MoPd2Au2 [No. 164] was studied in BLYP, where its DOS within ~0.2 eV of EF equals 0.737 states/eV per atom. The (110) surface of HfTa3Si2 [Fmm2] (4.4 Å film) was studied in HSE06, where its DOS within ~0.2 eV of EF equals 0.581 states/eV per atom.